r2SCAN predicts that Bi impurity in tantalum(IV) carbide (TaC) [Fm3̄m, #225] (element-rich limits at μi = μi(pure element) or where a vacancy formation energy reaches zero, other compounds neglected) (remark: this method missed its lab check; this route is in doubt) has an equilibrium activation energy of diffusion by Ta vacancies, from its most stable site (Ta-rich) of 7.42 eV and an equilibrium activation energy of diffusion by Ta vacancies, from its most stable site (C-rich) of 6.79 eV.